Simulation summary

[AFQMC on cohesion (against r²SCAN)] Ca3As2 in R-3c: correction by AFQMC to the cohesive energy = -0.20 eV per atom
[r2SCAN] W3CrFe6Ge2 in P3m1: shear modulus = 117 GPa, Young's modulus = 298 GPa
[r²SCAN+rVV10] SrSn2 in R-3m: shear modulus = 28 GPa, Young's modulus = 69 GPa
[r²SCAN+U] Cu3Fe8AlO16 in P-4m2: density = 5.12 g/cm³, energy above competing phases = 95 meV/atom
[r2SCAN] W4Si3 in P4/nmm: volume = 14.3 Å³/atom
[r2SCAN] TmTe in P63/mmc (remark: 4f moments left out): largest atomic moment = 0.22 μB, magnetisation = 0.10 T, size of the spin polarisation at Fermi level = 20 %
[the learned potential PET-OMATPES, at its own relaxed structure and not DFT's] NbFeAu6 in P4/mmm: volume in a learned potential, at its own relaxed structure = 17.19 Å³ per atom, formation energy in a learned potential, at its own relaxed structures = 0.000 eV per atom, energy above rivals in a learned potential, at its own relaxed structures = 63 meV per atom
[r2SCAN] Ti6N in R-3: density = 4.65 g/cm³, energy above competing phases = 12 meV/atom, cohesive energy = 5.31 eV/atom, states at Fermi level = 0.79 per eV per atom
[r2SCAN] In2NbO3 in P-3: density = 5.87 g/cm³, energy above competing phases = 104 meV/atom, cohesive energy = 5.15 eV/atom, states at Fermi level = 0.27 per eV per atom
[r2SCAN] Ti5GeSb2 in I4/mcm: bulk modulus = 130 GPa
[r²SCAN+rVV10] Al3NTe3 in P1: computed band gap = 0.94 eV
[r2SCAN] K2BC3N3 in Fdd2: bulk modulus = 24 GPa
[r2SCAN] BaZn2S3 in Pbcn: energy of formation = -1.41 eV/atom
[r2SCAN] Zr2RuO6 in P1: energy of formation = -2.81 eV/atom
[r²SCAN+rVV10] Gd2SnO5 in Cm: density = 7.85 g/cm³, energy above competing phases = 89 meV/atom, cohesive energy = 6.36 eV/atom
[r2SCAN] cascandite (CaScSi3O8(OH)): net moment = 0.00 μB/atom